Crystal & Symmetry & Case & Method & Remark & Result \\
\hline
GaAg$_{8}$ & I4/mmm, #139 & - & PBEsol & - & softest optical mode frequency at q = 0 (negative if unstable) 87.13 1/cm \\
Zn$_{2}$Ca$_{2}$Sr & Cmmm, #65 & - & r2SCAN & - & softest optical mode frequency at q = 0 (negative if unstable) 70.26 1/cm \\
SrCuAgGeS3Se & P1 & - & PBEsol & - & softest optical mode frequency at q = 0 (negative if unstable) 35.58 1/cm \\
ZnLiPO$_{4}$ & I-4, #82 & ε_[100] = -1%, uniaxial & r2SCAN & - & softest optical mode frequency at q = 0 (negative if unstable) 171.2 1/cm; mean electronic dielectric constant ε$_{∞}$ 2.598; orientationally averaged refractive index in the long-wavelength limit 1.612 \\
La2O3 & R-3c & - & PBEsol & - & softest optical mode frequency at q = 0 (negative if unstable) 113.2 1/cm; mean κ$_{lat}$ (T = 300 K) 5.410 W/m-K; κ$_{lat}$ ⊥ c at 300 K 5.861 W/m-K; c-axis phonon thermal conductivity κ$_{ph}$ at T = 300 K 4.507 W/m-K; average lattice thermal conductivity of the isotopically pure crystal at 300 K 5.410 W/m-K \\
BeMg2O3 & Imm2 & - & PBEsol & - & softest optical mode frequency at q = 0 (negative if unstable) 204.9 1/cm; mean electronic dielectric constant ε$_{∞}$ 3.152; orientationally averaged refractive index in the long-wavelength limit 1.775 \\
WKCsO$_{2}$F$_{4}$ & Cm, #8 & - & PBEsol & - & softest optical mode frequency at q = 0 (negative if unstable) 38.50 1/cm; mean electronic dielectric constant ε$_{∞}$ 2.552; orientationally averaged refractive index in the long-wavelength limit 1.597 \\
SrLa2S2F4 & I4/mmm & -1% biaxial strain in the (001) plane & PBEsol & - & softest optical mode frequency at q = 0 (negative if unstable) 73.17 1/cm \\
YTi2N3 & P-3m1 & on the lattice of YHf2N3 & r2SCAN & - & softest optical mode frequency at q = 0 (negative if unstable) 90.85 1/cm \\
TiZrTa2Ge2 & I4mm & - & PBEsol & - & softest optical mode frequency at q = 0 (negative if unstable) 113.1 1/cm \\
Mn$_{3}$Be$_{3}$Se$_{4}$Te$_{2}$ & P3m1, #156 & - & MACE-MPA-0 (machine-learned potential) & not the ground state & softest optical mode frequency at q = 0 (negative if unstable) 16.61 1/cm \\
AlCo$_{3}$Ti$_{2}$ & R-3m, #166 & same cell size and shape as Sc$_{2}$Co$_{3}$Al & r2SCAN & - & softest optical mode frequency at q = 0 (negative if unstable) 27.19 1/cm \\
BeZn3O4 & I-42m & at 2.5 GPa & PBEsol & - & softest optical mode frequency at q = 0 (negative if unstable) 136.5 1/cm \\
AlSbO4 & Cmmm & - & r2SCAN & - & softest optical mode frequency at q = 0 (negative if unstable) 165.4 1/cm; mean κ$_{lat}$ (T = 300 K) 47.28 W/m-K; average lattice thermal conductivity of the isotopically pure crystal at 300 K 47.80 W/m-K \\
AlCu$_{2}$Ir & F-43m, #216 & - & MACE-MPA-0 (machine-learned potential) & - & softest optical mode frequency at q = 0 (negative if unstable) 130.1 1/cm \\
AgPN$_{2}$ & I-42d, #122 & - & BLYP & - & softest optical mode frequency at q = 0 (negative if unstable) 90.08 1/cm; mean electronic dielectric constant ε$_{∞}$ 5.863; orientationally averaged refractive index in the long-wavelength limit 2.421; optical anisotropy Δn (n$_{e}$ − n$_{o}$) -0.059 \\